Calculated properties

## In3SeF7, point defect V_F[0] (site 1 of 3) in a sheet, relative to the pure elements, supercell of 33 atoms
DFT (r2SCAN) results
ΔEf: 5.0 eV

## tetragonal Ti4HfN5 [I4/mmm]
hybrid DFT (HSE06) results
remark: doubtful: it includes the strain energy of another functional's geometry
formation energy per atom: -1.8 eV/atom

## tetragonal Sn2Ca2AsP(110) surface [P4mm], 8.9 Å slab
DFT (r2SCAN) results
mean distance to the closest neighbouring atom: 2.630 Å
geometric slab thickness excluding atomic radii: 6.230 Å
minimum nearest-neighbour distance: 2.449 Å

## hexagonal Cu2Co5Ru [P-6m2], point defect Au_Cu, 25% Au doping
DFT (r2SCAN) results
a-axis length: 2.568 Å
lattice parameter c: 16.67 Å
average of the 12 shortest interatomic distances from the doping site: 2.721 Å
volumetric strain based on volume per atom: 4.108 %

## MgNi6P4 [P-6m2]
r²SCAN-L results
density of electronic states g(E) within roughly 0.4 eV on either side of the Fermi level: 0.514 states/eV per atom

## 2H-tantalum disulfide
vdW-DF2 results
density of electronic states g(E) within roughly 0.4 eV on either side of the Fermi level: 0.676 states/eV per atom

## omega-titanium, point defect Ga_Ti (11-fold site), 1/36 substitution
DFT (r2SCAN) results
a-axis length: 4.562 Å
lattice parameter c: 2.823 Å
average of the 11 shortest interatomic distances from the doping site: 2.840 Å
volumetric strain based on volume per atom: -0.295 %

## monoclinic AlGa4InSc2As8 [Pm]
DFT (LDA) results
hole eff. mass (directional harmonic avg.): 0.210 mₑ

## In5Ga3P4As4 [Cm]
hybrid DFT (HSE06) results
V/N: 25 Å³/atom

## Ba3NiO4 [R-3c], Ta substituting for Ni, 1 in 4
HSE03 results
computed largest Eg near the Fermi energy: 0.914 eV
computed electronic gap between occupied and empty levels: 0.717 eV
total magnetic moment per cell: 5 μB
largest local spin magnetic moment μ_spin: 1.530 μB

## tetragonal Hf4ScN4(001) surface [I4/m], 4.5 Å slab
hybrid DFT (HSE06) results
remark: doubtful: it includes the strain energy of another functional's geometry
surface formation energy: 1.6 J/m²

## Zn4SeTe3 [P-43m], P substituting for Se, 1 in 4
WC results
remark: doubtful
energy of substitution: 1.3 eV

## orthorhombic BiAlO4 [Cmmm]
DFT (PBEsol) results
V/N: 11 Å³/atom

## rhombohedral CrTiC(11-20) surface [R3m], 7.4 Å slab
DFT (LDA) results
density of electronic states g(E) within roughly 0.2 eV on either side of the Fermi level: 0.796 states/eV per atom

## Ag2TlBiCl6 [R3], neutral Ag vacancy (site 2 of 2), 30-atom cell
DFT (LDA) results
remark: doubtful
total magnetic moment per cell: 0.351 μB
largest local spin magnetic moment μ_spin: 0.051 μB

## trigonal Pd4Se7S [P3m1]
vdW-DF-C09 results
remark: doubtful: it includes the strain energy of another functional's geometry
formation energy per atom: -0.3 eV/atom

## LaSeO3F [P21/m], (010) surface, 14.7 Å film
HSE12s results
remark: doubtful: the cells may differ in a second way, such as a distortion that only some of them made, so their differences needn't come from the stated change
conduction band minimum below the vacuum level: 1.7 eV

## trigonal aluminum selenide (Al2Se3) [P3m1], 2D form, number of layers: 1
DFT (LDA) results
cleavage energy Ecl: 0.2 J/m²

## tetragonal InZnY2(110) surface [P4/mmm], 10.1 Å slab
DFT (r2SCAN) results
work function: 3.7 eV

## monoclinic Fe4Nb2Zr2AsP3 [Pm]
DFT (LDA) results
density of electronic states g(E) within roughly 0.4 eV on either side of the Fermi level: 0.690 states/eV per atom

## tetragonal Ca4Cs4AsPSb2 [I4mm]
DFT (r2SCAN) results
G_VRH: 10.40 GPa
VRH-averaged elastic modulus E: 26.55 GPa
energy relative to the composition-weighted average of Cs2Ca2AsSb and Cs2Ca2PSb in their P4mm forms: -0.184 meV atom⁻¹
Poisson's ratio (Voigt–Reuss–Hill average): 0.276
vL (polycrystal): 3.052 km s⁻¹
vt (polycrystal): 1.698 km s⁻¹

## tetragonal Ir2Mo5Nb [P-4m2], point defect V_Mo[0] (site 2 of 2), relative to the pure elements, supercell of 32 atoms
DFT (r2SCAN) results
ΔEf: 1.7 eV

## orthorhombic Rh5Ge2Si(100) surface [Pbam], 10.7 Å slab
rev-vdW-DF2 results
work function: 4.8 eV

## potassium manganese fluoride (KMnF3), (100) thin film, ~9 Å thick
DFT (PBEsol) results
remark: not the ground state
a-axis length: 5.896 Å
b lattice parameter: 8.343 Å
mean distance to the closest neighbouring atom: 2.145 Å
thickness d from the bottommost to the topmost atom: 7.872 Å